{"compound": "CdZnO2", "space_group": "Cm", "system": "+1% uniaxial strain along [010]", "method": "PET-MAD-S 1.6 (machine-learned potential)", "volume [Å3/atom]": 13.8}